{"formula": "amorphous Ga-Zn oxide (Ga:Zn = 2:1)", "case": "Ga atom (bonded to 4 O; 3.94 Å from the defect) at interstitial H (charge -1; as a hydroxyl; nearest metals Ga at 2.5 Å, Ga at 2.5 Å, Zn at 2.6 Å, Zn at 2.7 Å and Ga at 3.1 Å)", "xc": "r2SCAN", "remark": "not checked against measurements; a learned potential made the glass; metals trap two of the electrons, and in HSE06 such forms are almost never as stable as charge +1; includes a lasting rearrangement of the glass; without the cell's charged background, about 0.2 eV higher per unit of positive charge; with the core hole its sign may differ", "initial-state Ga 1s core-level binding energy shift relative to the Ga average in the defect-free film [eV]": -0.24, "initial-state chemical shift of the Ga 1s XPS binding energy from the same atom's defect-free value [eV]": -0.09}
{"formula": "(0001) surface of β-Si₃N₄ bearing 6.0 NH₂ and 6.0 NH per square nanometer", "case": "gain peak (mostly the symmetric C-H stretch of CH3 bonded to Si) in the infrared difference spectrum (after less before, reacting groups only, field normal to the surface, 20 cm-1 line width) of the step N-H* + SiMe3(NMe2) → N-SiMe2(NMe2)* + CH4, 1.5 nm² cell", "xc": "r²SCAN+rVV10", "remark": "such values missed their lab check in r2SCAN+rVV10; the product may have lower forms", "ω_harm [cm⁻¹]": 3003}